Simulation summary

formula & space group & method & remark & formation energy [eV/atom] \\
\hline
ErKTe2 & R-3m & r2SCAN & doubtful: the cell isn't fully relaxed & -1.8 \\
CuLaAg2 & F-43m & r2SCAN & - & -0.1 \\